Simulation summary

[r2SCAN meta-GGA] Si(111), with one H on each top Si atom, then modified (added HF: 0.9 per nm²), recoil ejection of SiF from the surface, kick along the outward normal to the group SiF as a whole, which has 3 Si-Si bonds to the surface and whose Si lies 1.63 Å below the highest atom, 1.15 nm² cell at 0 K: mean length of its Si-Si bonds to the surface (before the kick) = 2.38 Å, Si-F bond length within the group (before the kick) = 1.63 Å, total Bader charge of the group (before the kick) = -0.11 e